1. 4H-carborundum, substitutional In on the C site, 4H, hex. C site, net charge -1, 1E+20 defects/cc, excl. free-carrier scattering: HSE06 (partly with r2SCAN force constants) + T-matrix and Boltzmann transport (remark: the same calculation in r2SCAN missed its lab check on dopants that give free carriers; the defect's scattering is probably a little low; from a small supercell, whose images affect the defect strongly) ⟨τph-def⁻¹⟩ at 2 THz 2.4 ns⁻¹, ⟨τph-def⁻¹⟩ at 3 THz 58 ns⁻¹, ⟨τph-def⁻¹⟩ at 4 THz 570 ns⁻¹, ⟨τph-def⁻¹⟩ at 6 THz 59 ns⁻¹, ⟨τph-def⁻¹⟩ at 8 THz 160 ns⁻¹, ⟨τph-def⁻¹⟩ at 12 THz 140 ns⁻¹
2. Ti(NMe2)4 adsorbed on bare β-Ga2O3(010), coverage 0.73 per nm², intact: r2SCAN+rVV10 (remark: partly dissociated, with a bond stretched by over 18%; the surface is metastable, as it has a lower form; a bond of the surface opens) minimum Ti-O distance between adsorbate Ti and surface O 2.03 Å, minimum N-Ga distance between adsorbate N and surface Ga 1.88 Å, largest change in titanium-nitrogen bond length on adsorption 0.454 Å, largest change in carbon-nitrogen bond length on adsorption 0.046 Å
3. amorphous InGaZnO4 of low density (5.53 g/cm³), Zn atom (bonded to 4 O; 3.97 Å from the defect) at an O vacancy (charge 0; the missing O was bonded to 2 In and 1 Ga; nearest metals Ga at 1.8 Å, In at 1.8 Å, In at 2.7 Å, Ga at 2.9 Å and Zn at 3.3 Å): LAK on r2SCAN geometries (remark: such values missed their lab check; a learned potential made the glass) ⁶⁷Zn quadrupole coupling C_Q (eQV_zz/h) -27.6 MHz
4. displacement of one H₂O from [Ni(H₂O)₆]²⁺(aq) by H₂PO₂⁻(aq) to form [Ni(H₂PO₂)(H₂O)₅]⁺(aq), ligand, in any protonation state: hypophosphite: ωB97M-V/C-PCM//B3LYP-D4 with no outer waters (remark: the same calculation in ωB97M-V/SMD missed its lab check) lg K for complex formation at 25 °C 11.1